First-principles data

Si₂N₂O, PKA on the N sublattice, sinoite structure, c < b < a, PKA bonded to 3 Si, 200-atom supercell, 0 K, recoil along [-0.82 0.89 1], 38° from the direction to a bonded neighbor, impact parameter 1.0 Å with the O atom 2.5 Å ahead, single trajectory, PKA energy 20.6 eV / r2SCAN molecular dynamics / closest O-Si approach in the cell: 1.52 Å / closest Si-Si approach in the cell: 2.39 Å